First-principles data

Crystal  Theory  Remark  Thermochemical threshold energy at 0 K [eV]
the gas-phase dissociative ionization e⁻ + SeBr3 → SeBr2 + Br⁺ + 2 e⁻  CCSD(T)//ωB97X-D3(BJ)  not checked against measurements  12.25